According to rev-vdW-DF2, the band of the rock of CH3 bonded to C (mixed with the twist of CH2 bonded to C and Zn; 2 modes per cell) at the reacting site after the step Hf-O-H* + ZnEt2 → Hf-O-ZnEt* + C2H6 (earlier: HfCl4 binds at O-H and loses Cl as HCl, then H2O replaces the grafted group's Cl with OH, releasing HCl (three times)) on α-cristobalite SiO₂(101) surface with 4.9 single silanol groups per nm² (in-plane cell area of 1.6 nm²) (remark: not checked against measurements; the product may have lower forms) has a surface-normal component of the infrared intensity per cell of 9.0 km/mol.